Calculated properties

Formula	System	Theory	Remark	Result
w-Al₀.₇₅Sc₀.₂₅N:La with La at 8.33% of cation sites	(0001) film at +1% biaxial strain, one quasi-random Al32Sc12La4N48 cell, single domain	r2SCAN+rVV10	-	clamped-ion piezoelectric coefficient e33 -0.50 C/m2; internal-strain term of e33 2.98 C/m2; clamped-ion elastic constant C33 351 GPa
silicon-rich hydrogenated amorphous silicon nitride (SiN:H) with 13% H (modelled as Si52N56H16)	reaction Si-Si + H2O → Si-OH + H-Si of one molecule with one Si-Si bond, at one 2.37 Å bond picked for a low product, with the attacked Si bonded to 3 N and 1 Si, and the leaving Si to 3 N and 1 Si at angles of 98°, 98° and 117° to the bond	transition-state theory on r2SCAN+rVV10	not checked against measurements; the glass is a bond-switching model; may be several orders of magnitude too high; no tunnelling or back reaction	base-10 logarithm of the unimolecular rate constant in s⁻¹ for reaction of the pre-reactive complex at 25 °C -15.8; base-10 logarithm of the per-bond reaction rate in s⁻¹ under equilibrium with the gas phase (p = 1 bar, T = 25 °C) -32.7